DFT results

Compound	Symmetry	System	experiment	Method	Remark	Result
triclinic Hf₂ZrSnO₈	P1	-	-	MACE-MPA-0 (machine-learned potential)	-	Debye temperature from elastic constants 469.4 K
rock-salt NaBr	Fm-3m	(110) surface, 4.2 Å film	NaBr (Fm-3m): surface energy = 0.178 J/m² ((001) face, extrapolated to 0 K, cleavage or contact angle)	PBEsol	-	surface formation energy 0.25 J m⁻²
rock salt CdO	-	-	-	MACE-MPA-0 (machine-learned potential)	-	isotropic shear modulus μ (Hill approximation) 42.13 GPa; VRH Young's modulus 113.4 GPa; stiffness matrix element C11 179.0 GPa; stiffness matrix element C12 94.87 GPa; stiffness matrix element C44 42.18 GPa; Poisson's ratio (Voigt–Reuss–Hill average) 0.346
hexagonal BaSrTi₂Te₆	P6̄m2	-	-	PBE	-	density of states within about 0.4 eV of the Fermi energy 0.509 states/eV per atom; maximum zone-centre vibrational frequency of the computational cell 259.4 1/cm
orthorhombic Co₂Ni₂Si₇Ge	Fmm2	-	-	LDA	-	density of states within about 0.4 eV of the Fermi energy 0.231 states/eV per atom
trigonal GeSi₂C₂Sn	P3m1	-	-	SevenNet-0 (machine-learned potential)	-	ΔEf 0.43 eV atom⁻¹
Bi3SbS6	-	Sn substituting for Bi (site 2 of 3) in a sheet, 1 in 6	-	LDA	doubtful: the moment doesn't fit the electron count, so bands are partly filled on this k-mesh	net spin magnetisation per cell 0.778 Bohr magnetons; maximum atom-resolved spin moment 0.188 Bohr magnetons
InSbTe3	R3m	sheet, 1 layer	-	PBE+D3(BJ)	doubtful	VBM depth below vacuum 4.81 eV
hexagonal ZrReSi	P6̄2m	(101̄0) surface, film 18.0 angstroms in thickness	-	r2SCAN	-	work function φ 4.00 eV
D022 VNi₃	-	(100) surface, film 7.0 angstroms in thickness	-	r2SCAN	doubtful: it includes the strain energy of another functional's geometry	surface formation energy 2.95 J m⁻²
B20 AuBe	-	(001) surface, film 9.3 angstroms in thickness	-	PBEsol	-	average nearest-neighbor distance 2.381 Å; z_max − z_min of the slab's atomic positions 7.634 Å; shortest interatomic distance d_min 2.322 Å
tetragonal ordered W₀.₅Mo₀.₅O₃	P4mm	neutral O vacancy (VO) (next to 1 Mo), -1.6% biaxial strain in the (001) plane, 32-atom supercell	-	PBEsol	-	mean outward relaxation of the nearest neighbours around the defect 0.520 Å; maximum displacement of a host atom from its unrelaxed position 0.520 Å